DFT results

LAK on r2SCAN geometries predicts that an O atom (bonded to 1 In and 2 Ga; 3.21 Å from the defect) at an O vacancy holding one H (charge +1; as H on metal; the missing O was bonded to 2 In, 1 Ga and 1 Zn; nearest metals Ga at 1.8 Å, In at 2.2 Å, In at 2.3 Å, Zn at 2.4 Å and In at 3.6 Å) in amorphous InGaZnO₄ generated with a cooling rate of 270 K/ps (remark: such values missed their lab check; a learned potential made the glass) has a quadrupole coupling C_Q of ¹⁷O of 4.47 MHz. binary-encounter-Bethe (BEB) theory on Hartree-Fock orbitals with an ωB97M-V threshold gives gaseous SbCl4 (name: antimony tetrachloride) (remark: not checked against measurements) a total electron-impact ionization cross section at 10 eV of 0.0533 Å², a total electron-impact ionization cross section at 12 eV of 0.240 Å², a total electron-impact ionization cross section at 15 eV of 1.57 Å², a total electron-impact ionization cross section at 20 eV of 5.48 Å², a total electron-impact ionization cross section at 30 eV of 10.7 Å² and a total electron-impact ionization cross section at 50 eV of 14.8 Å². optB88-vdW//r2SCAN+rVV10 predicts that the reaction O-[C3H9Si]* + Ru(EtCp)2 → O-Ru(EtCp)* + [C3H9Si]EtCp (Ru(EtCp)2 = bis(ethylcyclopentadienyl)ruthenium) at a full inhibitor layer of (dimethylamino)trimethylsilane (bound by SiMe3(NMe2) + H* → SiC3H9* + C2H7N; 2.8 per nm²), less one molecule per cell, on amorphous SiO₂ surface bearing 4.1 OH groups per nm² (lateral cell area: 1.45 nm²) (remark: not checked against measurements; one patch of a glass that a learned potential made; the slab has a lower form) has a reaction energy (from the separated reactants to the adsorbed products) of 2.40 eV. harmonic transition-state theory on r2SCAN+rVV10//rev-vdW-DF2 gives the reaction Mo(NH)Br2* + H* → Mo(NH)Br* + HBr* on Mo/N-terminated β-Mo2N(001) (remark: the same calculation in rev-vdW-DF2 missed its lab check on barriers; close to its periodic image, so may depend on the cell's size; probably too high; no saddle, and the path may rise further) a log10 of the forward rate constant in s⁻¹ (200 °C, per site at unit coverages) of -10.2, a log10 of the forward rate constant in s⁻¹ (300 °C, per site at unit coverages) of -5.8, a log10 of the forward rate constant in s⁻¹ (400 °C, per site at unit coverages) of -2.7 and a log10 of the backward rate constant in s⁻¹ (300 °C, per site at unit coverages) of 9.1. HSE06 (partly with r2SCAN force constants) + T-matrix and Boltzmann transport gives In-site B (BIn) in InAs (indium monoarsenide) (neutral defects, 1 × 10²⁰ cm⁻³, 300 K, RTA) (remark: the same calculation in r2SCAN missed its lab check) a phonon frequency (below which 50% of the heat is carried) of 0.98 THz and a phonon mean free path (below which 50% of the heat is carried) of 440 nm. HSE06 on r2SCAN+rVV10 geometries gives B-doped wurtzite AlN with B on 8.33% of cation sites ((0001)-oriented film at -1% epitaxial strain, biaxial, one Al₄₄B₄N₄₈ special quasirandom structure, uniform switching through the hexagonal layered (h-BN-type) phase) (remark: not checked against measurements) a switching barrier of 456.5 meV per formula unit. rev-vdW-DF2 on r2SCAN+rVV10 geometries predicts that the reaction Si-O + H2 → Si-H + H-O of one molecule with one Si-O bond in a-Si₂N₂O (mean from a sample of 3 typical bonds) (remark: the same calculation in r2SCAN+rVV10 missed its lab check on reaction energies; a learned potential made the glass; at some sites the attacked bond doesn't fully break) has a reaction energy (from the free gas and the empty glass, negative if favourable) of 2.03 eV. optB88-vdW//rev-vdW-DF2 predicts that cyclo[CCH₂CH₂CHCHCH₂CH₂CH]* + O* → cyclo[CCH₂CH₂CHCHCHCH₂CH]* + OH* on Rh(211) (remark: the same calculation in rev-vdW-DF2 missed its lab check; a lower path, on which other bonds change too, may exist) has an activation barrier from the separately adsorbed reactants of 1.54 eV. r2SCAN-D4//ωB97X-D3(BJ) predicts that gas-phase negative ion formation via e⁻ + SiFCl₂Br → SiFCl₂⁻ + Br (remark: not checked against measurements) has a thermochemical threshold energy at 0 K of 1.38 eV. LAK on r2SCAN geometries gives a Ga atom (bonded to 4 O at 1.83 to 1.90 Å) (the higher in coupling of 2 such) in amorphous InGaZnO_x (In/Ga/Zn molar ratio 3/1/2) (defect-free quenched configuration #7) (remark: such values missed their lab check; a learned potential made the glass) a quadrupole coupling C_Q of ⁷¹Ga of 18.8 MHz. r2SCAN+rVV10 gives a shorted FeCAP made of (001)-oriented Pca21 Hf₀.₅Zr₀.₅O₂ and (111)-oriented, titanium-terminated TiN electrodes (8 cation planes thick, ordered alloy, rock-salt TiN strained to fit the film, abrupt single-domain model, polarization counted from cubic fluorite, with 1 O removed for each outermost cation at its top interface, polarized away from the top interface, planes counted from the interface that the polarization points away from) (remark: not checked against measurements; the film became distorted at an interface) an out-of-plane polar cation-anion offset in cation plane 2 of 0.23 Å, an out-of-plane polar cation-anion offset in cation plane 3 of 0.25 Å, an out-of-plane polar cation-anion offset in cation plane 4 of 0.25 Å, an out-of-plane polar cation-anion offset in cation plane 5 of 0.25 Å, an out-of-plane polar cation-anion offset in cation plane 6 of 0.25 Å and an out-of-plane polar cation-anion offset in cation plane 7 of 0.17 Å. optB88-vdW//rev-vdW-DF2 gives MoOCl(a) → MoCl(a) + O(a) on the Mo(110) surface with a preadsorbed oxygen density of 10.7 atoms/nm² (simulation cell of 1.12 nm² in the surface plane) (remark: the same calculation in rev-vdW-DF2 missed its lab check on clean surfaces' barriers; the layer has a lower arrangement that the search missed; the barrier may be too high, as the path starts above the reactants' lowest state; the saddle has no imaginary mode on a rigid slab; the layer rearranges into a higher form than its reference, and a lower one may exist) an energy of the transition state less that on the clean surface, both relative to the gas of 2.23 eV. one-shot HSE06 on r2SCAN+rVV10 orbitals and geometries predicts that an unsupported (110) thin film of fluorite-structured CeO₂ (Fm-3m) with 8 cation layers (each face with 2 extra O in peroxide form per 42 Å² surface cell) (remark: not checked against measurements; one-shot gaps come out too wide in this compound; the k-mesh can miss a band edge) has an electron affinity (mean of both faces) of 2.86 eV and a theoretical band gap (counting any surface states) of 3.7 eV. HSE06 hybrid DFT gives the Si-for-C substitution in the near-interface region of the SiO₂/4H-SiC(11-20) stack (0.3 Å into the 4H-SiC from interface 2, at a site bonded to 1 O + 3 Si) (remark: one site in one model; one charge is only metastable; includes a wider rearrangement of the stack; this method missed its lab check) a transition level above valence band of 4H-SiC (0/-2) of 3.40 eV, a transition level below conduction band of 4H-SiC (0/-2) of -0.26 eV, a transition level above valence band of amorphous SiO2 (0/-2) of 5.50 eV and a transition level below conduction band of amorphous SiO2 (0/-2) of 1.97 eV. ωB97M-V//ωB97X-D3(BJ) predicts that the gas-phase dissociative ionization e⁻ + Ru(CO)2(PMe3) → Ru(CO)(PMe3) + CO⁺ + 2 e⁻ (remark: not checked against measurements; a ground state's spin is unsure) has a thermochemical threshold energy at 0 K of 16.00 eV. ωB97X-D3(BJ) predicts that the gas-phase reaction Ru(dmbd)(CO)2 + Si(NH2)(OSiH3)3 → RuH(NHSi(OSiH3)3)(dmbd)(CO)2 (second reactant: a molecular model of an amino group on oxide; surface modeled: silicon oxynitride; dmbd: 2,3-dimethylbutadiene) has a reaction entropy at 298 K and 1 bar of -230.6 J/(mol K) and a zero-point contribution to the reaction enthalpy of 0.7 kJ/mol. DFT-LDA gives α-PbO2-type TiO2 with 1 In for Ti and 1 Ta for Ti in 8 formula units (lowest arrangement found, stress-free) (remark: the same calculation in r2SCAN+rVV10 missed its lab check; these methods wrongly put other TiO2 phases below rutile; the α-PbO2-type cell's phonons weren't tested) an energy relative to the rutile phase of -50.7 meV per formula unit. DFT-LDA gives a bilayer of MoSSe (S-Mo-Se from the bottom) on MoSe2 midway between AbA BaB and AbA CbC stacking (site order bottom to top, uppercase = anion, coherently strained layers) (remark: not checked against measurements) an energy relative to AbA BaB stacking of 28.17 meV per unit cell, an interlayer spacing between the facing atomic planes of 3.121 Å and an electrostatic potential step (vacuum above minus below) of 590.4 mV. transition-state theory on r2SCAN+rVV10 predicts that the reaction [CHO2]* + Hf(NMe2)4 → NMe2* + [CHO2]Hf(NMe2)3* (Hf(NMe2)4 = tetrakis(dimethylamido)hafnium) at a full inhibitor layer of HCOOH (bound by HCOOH → CHO2* + ½ H2; 7.6 per nm²), less one molecule per cell, on bare Ru(0001) (1.57 nm² cell, gas at 10 Pa) (remark: not checked against measurements; from a constrained structure, not a true saddle; the product can fall back, so it assumes a further step that takes 1 s; with estimated vibrations) has a log10 of the net rate per site in s⁻¹, ignoring competing reactions (150 °C) of -11.6, a log10 of the net rate per site in s⁻¹, ignoring competing reactions (250 °C) of -10.7 and a log10 of the net rate per site in s⁻¹, ignoring competing reactions (350 °C) of -11.0. r2SCAN+rVV10 gives the reaction H* + H* → H2(g) (recombinative desorption) at neighbouring atoms of two dimers in one row (Si-H and Si-H) on otherwise clean Si(001)-(2×1) with one subsurface As atom directly below the reaction site (2.36 nm² slab cell) (remark: a bare dimer is flat rather than buckled in some state; its electronic state is in doubt) a H-H distance at the transition state (a bond that the reaction forms) of 0.81 Å, a Si-H distance at the transition state (a bond that the reaction breaks, shorter of two) of 2.20 Å, a Si-H distance at the transition state (a bond that the reaction breaks, longer of two) of 2.22 Å and a lower bound on the transition state's imaginary frequency of 213 cm-1. DFT (PBEsol) predicts that P6_3mc AlN ((0001) layer biaxially strained by -1%) (remark: not checked against measurements) has a longitudinal sound speed along c at open circuit of 11.09 km/s. HSE06 hybrid DFT predicts that O on N's site next to a vacancy of N in β-Si3N4 (P63/m) (charge -1, spin 1/2, on the N site with 3 Si at a mean 1.73 Å and the N site with 3 Si at a mean 1.74 Å, about Cs symmetry, nucleus: N with 3 Si at 1.72 to 1.90 Å, 1.9 Å from the atom with the most spin, mean of 2 alike) has an isotropic ¹⁴N hyperfine coupling a of 4.09 MHz, an axial ¹⁴N hyperfine coupling b (A∥ = a + 2b) of 1.80 MHz, a quadrupole coupling eQVzz/h of ¹⁴N of -2.31 MHz, a field-gradient asymmetry η of 0.33, a net spin on the atom (in its Voronoi cell) of 0.042 electrons and a net s spin on the atom (in its PAW sphere) of 0.002 electrons. LAK on r2SCAN geometries predicts that a Ga atom (bonded to 4 O; 3.58 Å from the defect) at interstitial H (charge +1; as a hydroxyl; nearest metals Ga at 2.4 Å, In at 2.5 Å, Ga at 2.5 Å, Zn at 2.6 Å and Ga at 2.9 Å) in amorphous In-Ga-Zn oxide (In:Ga:Zn = 2:2:1) (remark: such values missed their lab check; a learned potential made the glass) has a quadrupole coupling C_Q of ⁷¹Ga of 17.2 MHz. HSE06-D3//r2SCAN+rVV10 predicts that HCHO adsorbed on the hydroxylated α-Al₂O₃ (0001) surface (15.3 bridging OH nm⁻²) (coverage 0.73 × 10¹⁴ cm⁻², molecular state) (remark: not checked against measurements) has an adsorption energy (negative if bound) of -0.46 eV.